Task: estimate the PBE+D3 result for SbOF (space group P2$_1$/c, no. 14).
Answer: ΔH$_f$ -1.78 eV per atom

Task: estimate the r2SCAN result for NaKSO$_4$ (space group P3m1, no. 156).
Answer: ΔH$_f$ -2.00 eV per atom

Task: estimate the r2SCAN result for Al$_3$Li (space group P6$_3$/mmc, no. 194).
Answer: ΔH$_f$ -0.06 eV per atom

Q: What does r2SCAN give for Nb2O5 (space group C2) (no spin)?
A: The ΔH$_f$ is -2.84 eV per atom.
Measurements on Nb2O5 (high-temperature form, P2/m) find a formation enthalpy of -454 kcal/mol (298 K).

Task: estimate the r2SCAN result for CaLiGe$_2$ (space group Pnma, no. 62).
Answer: ΔH$_f$ -0.58 eV per atom

Q: What does r2SCAN+rVV10 give for CdCuCsSb$_4$ (space group I$\bar{4}$m2, no. 119)?
A: The ΔH$_f$ is -0.14 eV per atom.

Q: What does HSE06 give for ordered AgBr$_{0.25}$Cl$_{0.75}$ (space group Pm$\bar{3}$m, no. 221)?
A: The ΔH$_f$ is -0.57 eV per atom.

Q: What does r2SCAN give for Ni$_2$CuO$_4$ (space group Cmmm, no. 65)?
A: The ΔH$_f$ is -0.83 eV per atom.